formula; space group; method; L* (CIELAB colour); a* (CIELAB colour); CIELAB b*; C*ab
Zr₅NbRu₆; Immm; r²SCAN; 77; 1; 0.00; 1